Simulation summary

Calculations on selenium disulfide [No. 5] with rev-vdW-DF2 yield an atomic volume of 24.0 Å³/atom.

Calculations on a Cd substitutional on Tl (Cd_Tl) (next to 1 As and 3 P) in TlAlPAs [No. 160] (1 out of 8) with LDA (remark: doubtful: it includes the strain energy of another functional's geometry) yield an energy of substitution of -0.28 eV.